O vacancy near the interface of SiO2 on relaxed Si0.25Ge0.75(001), 0.0 Å into the amorphous SiO2 from interface 1, at a site bonded to 2 Si by HISS (remark: one site in one model; one charge is only metastable; the same calculation in HSE06 missed its lab check) -> transition level above valence band of Si0.25Ge0.75 (0/-1) 3.69 eV, transition level above valence band of Si0.25Ge0.75 (0/-2) 2.57 eV, transition level above valence band of Si0.25Ge0.75 (-1/-2) 1.46 eV